compound  system  method  Ga(central)–N(leaving) Wiberg index  IAO net charge q(Ga) of the central atom [e]  partial charge on the leaving nitrogen from intrinsic atomic orbital analysis [e]  Ga-O Wiberg bond order (forming bond)
first transition state in the aqueous cleavage of the Ga-N bond of Ga(OH)2(H2O)-NHGa(OH)2(H2O) (a cluster model of GaN) by oxalic acid  3 further explicit waters, etchant at 1 mol/L, a path on which the metal first binds the new group; at this point: Ga-O forms and H transfer  ωB97M-V/SMD//B3LYP-D4  0.50  1.27  -0.93  0.25